Task: estimate the r2SCAN result for the (010) facet of Ag₂SiTe₃ in Imm2 (19.4 Å film).
Answer: γ_surf 0.19 J/m2